| formula | symmetry | functional | result |
|---|---|---|---|
| La₂Pd₂Ga | C2/m | r2SCAN | 5d orbital population per La atom (occupied states) 2.1; DOS-weighted average of E − E_F over occupied La 5d states -2.06 eV; 4f orbital population per La atom (occupied states) 0.2; DOS-weighted average of E − E_F over occupied La 4f states -1.90 eV; 4d orbital population per Pd atom (occupied states) 9.2; DOS-weighted average of E − E_F over occupied Pd 4d states -3.34 eV |
| Y2Pt2Ga3 | C2/m | r2SCAN | 4d orbital population per Y atom (occupied states) 2.0; DOS-weighted average of E − E_F over occupied Y 4d states -2.57 eV; 5d orbital population per Pt atom (occupied states) 8.9; DOS-weighted average of E − E_F over occupied Pt 5d states -3.75 eV; 4s orbital population per Ga atom (occupied states) 1.1; DOS-weighted average of E − E_F over occupied Ga 4s states -6.91 eV |